Computed values

Q: What does DFT (PBEsol) give for Mn substituting for Ta (site 2 of 3) in Ta5Rh (P4/mmm) (1 in 20)?
A: The N(E) within ~0.4 eV of EF is 0.876 states/eV per atom, the spin polarization ratio near the Fermi energy is 5.28 %, the total magnetization of the cell is 2.624 Bohr magnetons and the largest atomic spin magnetic moment is 2.647 Bohr magnetons.

Q: What does DFT (PBEsol) give for a Pt dopant on an Ir site (next to 12 Ir) in CrIr7 (#225) (substituted fraction x = 1/28)?
A: The a is 7.619 Å, the doped-site bond distance d_avg, averaged over the 12 nearest neighbours is 2.713 Å and the change in average atomic volume is 0.209 %.

Q: What does HISS give for a neutral Sn vacancy in Ag2SnSb (P21/m) (32-atom cell)?
A: The N(E) within ~0.4 eV of EF is 0.298 states/eV per atom.

Task: estimate the hybrid DFT (HSE06) result for the ordered Ba0.5Ca0.5Au (110) surface (#225) (slab thickness = 8.0 Å) (remark: doubtful: it includes the strain energy of another functional's geometry).
Answer: surface formation energy 0.43 J m⁻²

Task: estimate the DFT (PBEsol) result for the V2AuS4 (110) surface (#44) (slab thickness = 15.3 Å).
Answer: surface formation energy 1.07 J m⁻²

Task: estimate the DFT (r2SCAN) result for a neutral B interstitial in AlB2-type hafnium diboride (#191) (24-atom supercell, Hf-rich conditions).
Answer: E_form 8.67 eV

Q: What does DFT (r2SCAN) give for the Ti4Ru5Sn (110) surface (#123) (slab thickness = 4.3 Å)?
A: The mean distance to the closest neighbouring atom is 2.493 Å, the slab thickness d between the centres of the outermost atoms is 2.957 Å and the separation of the closest pair of atoms is 2.438 Å.

Task: estimate the DFT (r2SCAN) result for the WVO4 (100) surface (#31) (slab thickness = 5.6 Å).
Answer: largest atomic spin magnetic moment 1.511 Bohr magnetons